We ran rev-vdW-DF2 with HSE06 band edges on Si_Bi in BiSbTe3 [P2/m] (ordered alloy, chemical potentials referenced to the elemental phases) (remark: an unsure finite-size correction; not checked against measurements) and found that its formation energy with Fermi level in mid gap is 0.86 eV and its most stable charge with Fermi level in mid gap is -1 e.
We ran r2SCAN with HSE06 band edges on Ar_i in FeSi-type RuSi [P2_13] (each chemical potential set to the energy per atom of the pure element) (remark: an unsure finite-size correction; a lower state may be missing; not checked against measurements) and found that its formation energy with Fermi level in mid gap is 12.60 eV and its most stable charge with Fermi level in mid gap is 2 e.
We ran r2SCAN+rVV10 with HSE06 band edges on Mo_i in ordered Ga0.5Al0.5Sb [P-4m2] (ordered alloy, chemical potentials referenced to the elemental phases) (remark: a lower state may be missing; not checked against measurements) and found that its formation energy with Fermi level in mid gap is 2.96 eV and its most stable charge with Fermi level in mid gap is 0.00 e.
When Ca_Al in ordered Sc0.125Al0.875N [Cm] (ordered compound, not a random alloy, Wyckoff site 2a, 4 × N at d_avg = 1.91 Å, Δμ_i = 0 for every element i (relative to the pure element)) is calculated with rev-vdW-DF2 with HSE06 band edges (remark: not converged with the cell's size; not checked against measurements), the formation energy with Fermi level in mid gap is 2.25 eV and the most stable charge with Fermi level in mid gap is -1 e.
When Sn_Al in MgAl2O4 spinel (each chemical potential set to the energy per atom of the pure element) is calculated with rev-vdW-DF2 with HSE06 band edges (remark: not checked against measurements), the formation energy with Fermi level in mid gap is 5.07 eV and the most stable charge with Fermi level in mid gap is 1 e.
We ran rev-vdW-DF2 with HSE06 band edges on Mg_Al in rhombohedral LaAlO3 [R-3c] (each chemical potential set to the energy per atom of the pure element) (remark: not checked against measurements) and found that its formation energy with Fermi level in mid gap is 1.80 eV and its most stable charge with Fermi level in mid gap is -1 e.
We ran r2SCAN with HSE06 band edges on Ar_i in BN [F-43m] (each chemical potential set to the energy per atom of the pure element) (remark: a lower state may be missing; not checked against measurements) and found that its formation energy with Fermi level in mid gap is 24.82 eV and its most stable charge with Fermi level in mid gap is 1 e.
We ran rev-vdW-DF2 with HSE06 band edges on Ga on La's site in hexagonal La2O3 [P-3m1] (with the pure elements as reservoirs) (remark: not checked against measurements) and found that its formation energy with Fermi level in mid gap is 4.69 eV and its most stable charge with Fermi level in mid gap is 0.00 e.